Calculated properties

EtOH adsorbed on fluorinated bixbyite In2O3(111), with 3.4 bridging F per nm², not dissociated, surface concentration 0.56E14 cm-2; r2SCAN+rVV10; shortest bond from adsorbate O to surface In 2.24 Å; shortest hydrogen bond (O-H···F, from the adsorbate's H to the acceptor) 1.58 Å; largest change in O-H bond length on adsorption 0.034 Å; largest change in C-O bond length on adsorption 0.025 Å